{"compound": "cubic GaCoIrSc", "space_group": "F-43m", "method": "BEEF-vdW", "remark": "doubtful: it includes the strain energy of another functional's geometry", "heat of formation [eV/atom]": -0.6}
{"compound": "MoRhPt", "space_group": "I4mm", "system": "(110) surface, 9.7 Å film", "method": "hybrid DFT (HSE06)", "calculated bandgap [eV]": 0.0}
{"compound": "monoclinic Ti2La2SiO9", "space_group": "C2/m", "system": "calcium on the lanthanum site (19-fold site), site fraction 1/4", "method": "mBEEF", "remark": "doubtful: it includes the strain energy of another functional's geometry", "ΔE_sub [eV]": 4.1}
{"compound": "(100)-oriented tetragonal InNi2U2 surface", "space_group": "P4/mbm", "system": "d_slab = 11.2 Å", "method": "BEEF-vdW", "magnetic moment per atom [μB/atom]": 0.9}
{"compound": "TaFePt14", "space_group": "P4/mmm", "system": "neutral Pt vacancy (site 3 of 5), 32-atom cell", "method": "DFT-PBEsol", "average DOS within approximately ±0.4 eV of the Fermi level [states/eV per atom]": 1.108, "spin polarization near the Fermi level [%]": -3.25, "highest spin moment of any atom [Bohr magnetons]": 3.247}
{"compound": "Ta2V3W", "space_group": "R-3m", "method": "PET-OMAD-S (machine-learned potential)", "cell volume per atom [Å³ per atom]": 15}
{"compound": "hexagonal PtPdGe", "space_group": "P63mc", "system": "neutral interstitial platinum, 36-atom host supercell, chemical potentials taken from the elemental phases", "method": "PET-OMat-S (machine-learned potential)", "formation energy E_f [eV]": 2.1}
{"compound": "tetragonal ZrSc2Mg", "space_group": "P4/mmm", "system": "hafnium on the zirconium site, site fraction 1/8", "method": "DFT (r2SCAN)", "a-axis lattice constant [Å]": 3.279, "c-axis length [Å]": 8.845, "avg. dopant–NN distance (12 neighbors) [Å]": 3.201, "relative change in volume per atom [%]": -0.185}
{"compound": "Ba2CaAu", "space_group": "R3m", "system": "neutral Ba interstitial, 28-atom cell", "method": "DFT-PBEsol", "remark": "doubtful: the cell, or its vacuum, may be too small for this result", "average DOS within approximately ±0.4 eV of the Fermi level [states/eV per atom]": 1.151}
{"compound": "(10-10)-oriented trigonal CrLiRb2I6 surface", "space_group": "P-3m1", "system": "d_slab = 20.5 Å", "method": "DFT-PBEsol", "EA [eV]": 4.0}
{"compound": "CoRu4", "system": "(0001) surface slab, film thickness ~11 Å, {111}-oriented with respect to the parent cubic axes, Fe in place of the outermost Ru", "method": "hybrid DFT (HSE06)", "remark": "doubtful", "magnetic moment per atom [μB/atom]": 2.2}
{"compound": "monoclinic Ga2InTe3", "space_group": "Cm", "system": "2D slab, 2-layer slab", "method": "HSE06+D3(BJ)", "me* [m0]": 0.28}
{"compound": "tetragonal CuMoTi2", "space_group": "P4/mmm", "method": "DFT (r2SCAN)", "a-axis lattice constant [Å]": 3.178, "c-axis length [Å]": 5.969}
{"compound": "SrAgP", "space_group": "P63/mmc", "system": "(11-20) surface, 4.4 Å film", "method": "DFT (r2SCAN)", "EA [eV]": 2.8}
{"compound": "(11-20)-oriented hexagonal PdLaSi surface", "space_group": "P63/mmc", "system": "d_slab = 8.4 Å", "method": "DFT (r2SCAN)", "E_surf [J m-2]": 1.4}
{"compound": "(010)-oriented monoclinic Zr6N5O surface", "space_group": "C2/m", "system": "d_slab = 4.8 Å", "method": "DFT (r2SCAN)", "vacuum work function [eV]": 3.5}
{"compound": "tetragonal IrLaMgSi2", "space_group": "I-4m2", "method": "DFT-PBEsol", "heat of formation [eV/atom]": -0.7}
{"compound": "tetragonal Zn2Cu3Ta", "space_group": "P4/mmm", "system": "neutral copper-on-tantalum antisite defect, 24 atoms per supercell", "method": "hybrid DFT (HSE06)", "average DOS within approximately ±0.4 eV of the Fermi level [states/eV per atom]": 0.328}
{"compound": "(101)-oriented tetragonal BiLu2O2 surface", "space_group": "I4/mmm", "system": "d_slab = 7.2 Å", "method": "r2SCAN+D3(BJ)-ATM", "remark": "doubtful", "vacuum work function [eV]": 2.9}
{"compound": "BaIrRhSi2", "space_group": "I-4m2", "system": "(100) surface, 4.1 Å film", "method": "DFT-PBEsol", "E_surf [J m-2]": 1.6}
{"compound": "orthorhombic GaAlCu2Y", "space_group": "Fmm2", "method": "PET-OMAD-S (machine-learned potential)", "cell volume per atom [Å³ per atom]": 17}
{"compound": "A15 PtMo3", "space_group": "Pm-3n", "system": "bismuth on the platinum site, site fraction 1/8", "method": "r2SCAN+SOC", "remark": "doubtful", "ΔE_sub [eV]": 2.4}
{"compound": "(110)-oriented orthorhombic Fr2Te3 surface", "space_group": "Cmc21", "system": "d_slab = 20.8 Å", "method": "HSE12", "calculated minimum vertical band gap [eV]": 1.702}
{"compound": "rhombohedral Cr2VScO6", "space_group": "R3", "system": "neutral scandium-on-chromium antisite defect (site 2 of 2), 40 atoms per supercell", "method": "DFT (r2SCAN)", "net spin magnetization integrated over the cell [Bohr magnetons]": 13, "highest spin moment of any atom [Bohr magnetons]": 2.523}